formula	case	functional	remark	Ga···O separation of the attacked centre and the leaving atom [angstrom]	Ga···O separation of the attacked centre and the guest molecule's O [angstrom]	O–H distance (O from the molecule, H the transferred atom) [angstrom]	distance of the transferred hydrogen atom from the leaving oxygen atom [angstrom]
amorphous InGaZnO4	reaction Ga-O + CH3OH → Ga-OCH3 + H-O of one molecule with one Ga-O bond, at one 1.91 Å bond picked for a low transition state, with the attacked Ga bonded to 5 O, and the leaving O to 2 Ga and 1 In at angles of 104° and 105° to the bond, at the transition state	r2SCAN+rVV10	a learned potential made the glass; other bonds change too	2.15	2.50	1.29	1.11